Simulation summary

Hg3Cd8RuSe12 (space group P1), no spin by r²SCAN+rVV10 → computed band gap 0.00 eV
β-CsBiS2 by r²SCAN+rVV10 → E_f -0.91 eV per atom
sodium bismuth telluride NaBiTe2 (space group R-3m, no. 166), no spin by r²SCAN → computed band gap 1.41 eV
Nd2NiCoO6 (space group P21/c) by r²SCAN (remark: 4f moments left out) → largest atomic magnetic moment 1.46 μB, magnetization 0.31 T, energy gain of the FM state over the most stable alternative spin configuration 38 meV per magnetic atom
Nb4Cu3 intermetallic (space group P6/mmm, no. 191), (0001) face by BEEF-vdW, on RPBE's structures → BEEF-vdW-computed energy of adsorption for OH -1.85 eV, adsorption energy ΔE_Cl calculated with the BEEF-vdW functional -2.58 eV, BEEF-vdW adsorption energy difference E_ads(Cl) − E_ads(OH) -0.72 eV
LaSbS (space group Pnma, no. 62) by r²SCAN → computed band gap 0.00 eV
barium niobium molybdenum telluride BaNbMo2Te3 (space group P21/m, no. 11) by r²SCAN → E_f -0.87 eV per atom
anti-ThCr2Si2-type Gd2BiO2, (101) face by r²SCAN → surface energy γ 0.83 J/m2